First-principles data

## Fe [Fm-3m], (001) surface, 6.8 Å film
r²SCAN results
remark: doubtful
DOS within ~0.2 eV of EF: 1.880 states/eV per atom

## SnPbSb2 [P-6m2], (11-20) surface, 10.3 Å film
GGA-PBE results
remark: doubtful
DOS within ~0.2 eV of EF: 0.505 states/eV per atom

## ZrBaPI [R3m], (11-20) surface, 8.1 Å film
GGA-PBE results
DOS within ~0.2 eV of EF: 0.634 states/eV per atom

## L11 CuNi, (10-10) surface, 5.0 Å film
GGA-PBEsol results
DOS within ~0.2 eV of EF: 1.154 states/eV per atom
spin polarisation near the Fermi level: -57.36 %
largest atomic spin magnetic moment: 0.562 Bohr magnetons